Calculated properties

Q: What does DFT (LDA) give for an arsenic-on-selenium substitution (As_Se) (next to 1 Hf and 2 Ti) in monoclinic HfTiS2Se2 (Pm, No. 6) (1/8 substitution) (remark: doubtful: it includes the strain energy of another functional's geometry)?
A: The substitutional energy is 1.67 eV.

Task: estimate the PBE+D3 result for a lead-on-aluminum substitution (Pb_Al) in tetragonal Al2SbAs (P-4m2, No. 115) (1/16 substitution) (remark: doubtful: it includes the strain energy of another functional's geometry).
Answer: substitutional energy 1.45 eV

Task: estimate the PET-OMat-S (machine-learned potential) result for a lithium-on-gold substitution (Li_Au) in hexagonal PtAu (P-6m2, No. 187) (1/18 substitution).
Answer: substitutional energy -1.80 eV

Task: estimate the MACE-MPA-0 (machine-learned potential) result for a zinc-on-aluminum substitution (Zn_Al) (site 4 of 4) in orthorhombic TiTaAl4 (Amm2, No. 38) (1/24 substitution).
Answer: substitutional energy 0.31 eV

Task: estimate the DFT (r2SCAN) result for a zinc-on-aluminum substitution (Zn_Al) (4-fold site) in monoclinic Pt2TiAl6 (C2/m, No. 12) (1/24 substitution) (remark: doubtful: it includes the strain energy of another functional's geometry).
Answer: substitutional energy 0.80 eV

Task: estimate the DFT (PBEsol) result for In substituting for Zn in Cd3ZnSe4 (P-43m) (1 in 4).
Answer: substitutional energy 0.87 eV

Task: estimate the PET-OMat-S (machine-learned potential) result for Pb substituting for Ti (next to 4 C and 2 N) in Ti5C2N3 (C2/m) (1 in 15).
Answer: substitutional energy 9.15 eV

Task: estimate the PBE+D3(BJ) result for a germanium-on-aluminum substitution (Ge_Al) in trigonal In2AlGaSSe3 (P3m1, No. 156) (1/4 substitution).
Answer: substitutional energy 1.65 eV

Q: What does DFT (LDA) give for an arsenic-on-sulfur substitution (As_S) (site 3 of 4) in trigonal WSSe (P3m1, No. 156) (1/12 substitution) (remark: doubtful: it includes the strain energy of another functional's geometry)?
A: The substitutional energy is 2.03 eV.

Q: What does DFT (PBEsol) give for Nb substituting for Ti (site 1 of 3) in HfTi3O8 (Cm) (1 in 9) (remark: doubtful)?
A: The substitutional energy is 1.29 eV.

Task: estimate the PBE+D3(BJ) result for a vanadium-on-titanium substitution in trigonal TiSnSe4 (P-3m1, No. 164) (+1% (0001) epitaxial strain, dopant fraction 1/4).
Answer: substitutional energy 1.70 eV

Task: estimate the RPBE result for a phosphorus-on-nitrogen substitution (P_N) (next to 3 Ti and 3 V) in trigonal VZrTiN3 (P3m1, No. 156) (1/12 substitution) (remark: doubtful: it includes the strain energy of another functional's geometry).
Answer: substitutional energy 2.08 eV

Q: What does DFT (PBE) give for Cl substituting for Se (next to 3 W) in TaWSe4 (P-6m2) (under +0.5% of biaxial strain in the (0001) plane, 1 in 16) (remark: doubtful: it includes the strain energy of another functional's geometry)?
A: The substitutional energy is 0.67 eV.

Task: estimate the PBE+D4 result for an iodine-on-selenium substitution (I_Se) (site 7 of 7) in monoclinic BaGa4Se7 (Pc, No. 7) (1/14 substitution) (remark: doubtful: it includes the strain energy of another functional's geometry).
Answer: substitutional energy 1.19 eV

Q: What does DFT (PBEsol) give for a zinc-on-cadmium substitution (Zn_Cd) (4-fold site) in rhombohedral CdSc2O4 (R3m, No. 160) (1/4 substitution)?
A: The substitutional energy is -0.71 eV.

Q: What does DFT (LDA) give for a bismuth-on-sulfur substitution (Bi_S) in trigonal W2SSe3 (P3m1, No. 156) (1/4 substitution) (remark: doubtful: it includes the strain energy of another functional's geometry)?
A: The substitutional energy is 3.02 eV.